Computed values

Crystal & Symmetry & System & Functional & Remark & Result \\
\hline
beta-Si3N4 & No. 176 & Vac_N-Ti_Si pair, charge -3, spin 1, on the N site with 3 Si at a mean 1.74 Å, about Cs symmetry, nucleus: Si with 4 N at 1.66 to 1.76 Å, 3.3 Å from the atom with the most spin & DFT-HSE06 & the ground state is unsure & spin density integrated over the atom's Voronoi cell 0.005 electrons; integrated s spin density inside the atomic PAW sphere 0.003 electrons; spin-up minus spin-down p occupation in the atom's PAW sphere 0.003 electrons \\
a-InGaZnO4 model prepared by cooling at 270 K/ps & - & O atom (neighbours Zn at 2.01 Å (which has 4 O), Zn at 2.06 Å (4 O), In at 2.21 Å (5 O), In at 2.22 Å (5 O)), quenched sample no. 8, free of defects & HSE06 ΔSCF on r2SCAN geometries & not checked against measurements; a learned potential made the glass & O 1s core-level shift (CLS) from the mean O binding energy in the pristine film 0.30 eV \\
amorphous In-Ga-Zn oxide (In:Ga:Zn = 1:1:4) & - & O atom (bonded to 4 Zn; 3.35 Å from the defect) at an O vacancy holding two H (charge 0; as two H on metals; the missing O was bonded to 1 Ga and 2 Zn; nearest metals Zn at 1.8 Å, Zn at 1.9 Å, Ga at 2.4 Å, Zn at 3.3 Å and Ga at 3.3 Å) & DFT-r2SCAN & such values missed their lab check; a learned potential made the glass & C_Q(¹⁷O) -1.83 MHz; electric-field-gradient (EFG) asymmetry η 0.45 \\
ordered Ga0.125Al0.875N & No. 8 & W_Ga center, ordered alloy & DFT-r2SCAN & the spin is unsure & unpaired-electron count n_unp at a net charge of +3 0.0; unpaired-electron count n_unp at a net charge of +2 1; unpaired-electron count n_unp at a net charge of +1 2; unpaired-electron count n_unp at a net charge of -1 0.0; unpaired-electron count n_unp at a net charge of -2 5; local magnetic moment on the W atom in charge state +2, within its PAW sphere 0.78 μB \\
amorphous indium gallium zinc oxide with an atomic ratio of In:Ga:Zn = 2:1:1 & - & Zn atom (neighbours O at 1.88, 1.89 and 1.90 Å; nearest metal Ga at 2.91 Å; 2.22 Å from the defect) at an O vacancy (charge +2; the missing O was bonded to 2 In and 2 Zn; nearest metals Zn at 2.2 Å, Zn at 2.4 Å, In at 2.5 Å, In at 2.7 Å and Ga at 2.9 Å) & HSE06 on r2SCAN geometries & such values missed their lab check; a learned potential made the glass; includes a lasting rearrangement of the glass & ⁶⁷Zn C_Q 60.6 MHz; electric-field-gradient (EFG) asymmetry η 0.12 \\
a-HfO2 slab with 6.7 surface OH per nm² & - & reaction O-[C6H11]* + HfCl4 → O-HfCl3* + [C6H11]Cl at a full inhibitor layer of 3-hexyne (bound by hexyne + H* → C6H11*; 2.5 per nm²), surface cell area 1.19 nm² & HSE06-D3(BJ)//r2SCAN+rVV10 & not checked against measurements; from a constrained structure, not a true saddle; one patch of a glass that a learned potential made & E_TS relative to the separated reactants 0.72 eV; activation barrier from the adsorbed state 2.32 eV \\
free-standing puckered SnS ML with Ge at one Sn site & - & - & dielectric-dependent range-separated hybrid r2SCAN & - & thermodynamically stable charge state with the Fermi level at mid-gap 0.00 e; q_max (stable charge states) 2 e; smallest stable q (signed) 0.00 e \\
clean Si-Co-Si trilayer-terminated CoSi2(111) & - & N atom (bonded to 3 Si, and to Si of the surface) of intact adsorbed trisilylamine, surface coverage 0.91 nm⁻² & r2SCAN ΔSCF on r2SCAN+rVV10 geometries & its lab check passed, but had no case like this; at best metastable, as a reacted form is lower & BE(N 1s) relative to the Fermi edge with single-line experimental calibration 398.65 eV \\
AlCl/W(110) adsorption system & - & - & detailed balance with unit sticking on RPBE//rev-vdW-DF2 & the same calculation in rev-vdW-DF2 missed its lab check on binding energies & log₁₀ of the desorption rate coefficient in s⁻¹ at 200 °C -10.4; log₁₀ of the desorption rate coefficient in s⁻¹ at 300 °C -5.9; log₁₀ of the desorption rate coefficient in s⁻¹ at 400 °C -2.8 \\
bare TiN(100) & - & ordered monolayer of the amine C6H7N (R-NH2 → RNH2*, R = phenyl), 4.48 molecules per nm², 2 per cell & optB88-vdW on rev-vdW-DF2 geometries & this kind of calculation missed its lab check; such changes were mostly too negative; noisy by about 0.05 eV & work function change upon coating -0.98 eV \\
amorphous In-Ga oxide (In:Ga = 1:1) & - & In atom (with a share of the trapped electrons; neighbours O at 2.17, 2.21, 2.23 and 2.29 Å; nearest metal In at 2.87 Å; 1.83 Å from the defect) at an O vacancy (charge 0; the missing O was bonded to 2 In and 1 Ga; nearest metals In at 1.6 Å, In at 1.8 Å, Ga at 2.2 Å, Ga at 3.6 Å and Ga at 3.7 Å) & HSE06 on r2SCAN geometries & such values missed their lab check, which had only other elements; a learned potential made the glass & ¹¹⁵In NMR quadrupolar coupling parameter C_Q -288 MHz; electric-field-gradient (EFG) asymmetry η 0.68 \\
NH substituting for Te in freestanding monolayer 2H-MoTe2 & - & - & r2SCAN+rVV10 + SOC & such values missed their lab check & acceptor level (0/1-) above E_v 1.26 eV; acceptor level (0/1-) below E_c -0.22 eV; Fermi-level position of the 0/-1 charge-state transition, with the vacuum level as zero -3.69 eV \\
amorphous indium gallium zinc oxide with an atomic ratio of In:Ga:Zn = 2:1:3 & - & O atom (bonded to 2 In and 1 Zn; 3.88 Å from the defect) at interstitial H (charge -1; as a hydroxyl; nearest metals Zn at 2.3 Å, Zn at 2.4 Å, Zn at 2.5 Å, In at 2.5 Å and Zn at 2.7 Å) & DFT-r2SCAN & not checked against measurements; a learned potential made the glass; it may ionize in a larger cell; metals trap two of the electrons, and in HSE06 such forms are almost never as stable as charge +1; includes a lasting rearrangement of the glass; without the cell's charged background, about 0.2 eV higher per unit of positive charge; with the core hole its sign may differ & initial-state contribution to the O 1s binding energy shift from the average over O atoms in the defect-free film -1.29 eV; O 1s BE shift (initial state only, same atom, defective minus pristine) -0.12 eV \\
reaction Ni(EtCp)* → Ni(cyclo[C(CHCH3)CHCHCHCH])* + H* on Ni(111) & - & - & rev-vdW-DF2 & this method puts whole depositions too far uphill & reaction energy relative to isolated adsorbed species, without coadsorbate interactions -0.07 eV \\
TaCp(CO)2 adsorbed on Si-terminated TaSi2(10-12) & - & - & rev-vdW-DF2 & the surface itself rearranges & shortest Ta-Si distance (adsorbate Ta, surface Si) 2.54 Å; shortest tantalum-tantalum bond from adsorbate to surface 3.15 Å; shortest C-Si distance (adsorbate C, surface Si) 2.09 Å; shortest C-Ta distance (adsorbate C, surface Ta) 2.20 Å; shortest O-Ta distance (adsorbate O, surface Ta) 2.04 Å; longest Ta–C bond in the adsorbed species 2.42 Å \\
the gas-phase dissociation [AlH3]2 → AlH3 + AlH3 & - & - & B2GP-PLYP-D3(BJ)//ωB97X-D3(BJ) & not checked against measurements & bond dissociation energy at 0 K 1.44 eV \\
As substituting for one Ru atom at a depth of 0.7 Å in Ru(10-10) & - & As shifts off the site during geometry optimization & RPBE on rescaled rev-vdW-DF2 geometries & the same calculation in rev-vdW-DF2 missed its lab check on pure metals & substitution energy of As for Ru (As referenced to gas-phase AsH3 minus 3/2 H2, Ru to solid Ru) -1.61 eV; energy of the impurity at this site relative to the same kind of site 4.6 Å deep (negative means more stable here) -2.14 eV \\
Na atom inserted into amorphous AlN & - & charge state +1, E_F at midgap, averaged over the lowest-energy site of each cell & PBEsol on r2SCAN geometries & not checked against measurements; a learned potential made the glass; the glass settled further in some cells & solution energy relative to bulk Na -0.03 eV; solution energy (atomic Na reference) -1.18 eV \\
gas-phase dissociative ionization e⁻ + Ta(NtBu)F → TaF⁺ + NtBu + 2 e⁻ & - & - & r2SCAN-D4//ωB97X-D3(BJ) & not checked against measurements & 0 K thermochemical limit for the reaction 13.42 eV \\
a-In-Ga-O (cation ratio In:Ga = 3:1) & - & O atom (bonded to 4 In; 3.40 Å from the defect) at an O vacancy holding one H (charge -1; as H on metal; the missing O was bonded to 3 In and 1 Ga; nearest metals Ga at 1.6 Å, In at 2.3 Å, In at 2.6 Å, In at 3.0 Å and In at 3.6 Å) & HSE06 on r2SCAN geometries & such values missed their lab check; a learned potential made the glass; it may ionize in a larger cell; metals trap two of the electrons, and in HSE06 such forms are almost never as stable as charge +1 & C_Q(¹⁷O) -3.08 MHz \\
amorphous SiOCN with 11% H (modelled as Si40O40N18C10H14) & - & reaction Si-C + H2O → Si-OH + H-C of one molecule with one Si-C bond, at one 1.98 Å bond picked for a low transition state, with the attacked Si bonded to 3 O and 1 C, and the leaving C to 2 H and 2 Si at angles of 101°, 102° and 140° to the bond & rev-vdW-DF2 on r2SCAN+rVV10 geometries & barely checked against measurements; the glass is a bond-switching model; probably about 0.2 eV too low, to judge by coupled cluster on molecules & E_TS (vs. free gas + empty glass) 0.91 eV; E_act with respect to the molecule's most favorable state next to the bond 0.65 eV \\
wurtzite-structure GaN containing 4.17 at.% lithium and 4.17 at.% niobium relative to total cations & - & fully relaxed, single Ga44Li2Nb2N48 SQS & DFT-HSE06 & this method missed its lab check & computed band-gap energy (counting any defect levels) 3.0 eV \\
N on O's site in amorphous In-Ga-Zn oxide (In:Ga:Zn = 1:1:2) & - & at an O site originally bonded to Ga at 1.80 Å, Ga at 1.88 Å, Zn at 1.96 Å & HISS & a learned potential made the glass; not checked against measurements, and a related check on crystals missed; one site in one model & transition level (1+/1-) below E_c 1.69 eV; transition level (1+/1-) above E_v 1.78 eV \\
pair of neutral Al and Mo atoms in vacuum & - & lowest state found, referenced to the free atoms & scalar-relativistic r2SCAN & not checked against measurements & energy relative to the separated atoms at R = 0.5 Å 1071.5 eV; energy relative to the separated atoms at R = 0.6 Å 599.8 eV; energy relative to the separated atoms at R = 0.7 Å 365.7 eV; energy relative to the separated atoms at R = 0.8 Å 236.6 eV; energy relative to the separated atoms at R = 0.9 Å 156.5 eV; energy relative to the separated atoms at R = 1 Å 102.8 eV \\